First-principles data

With HSE06, we obtain for CICl2F3 (Cmce) a calculated band gap of 3.31 eV.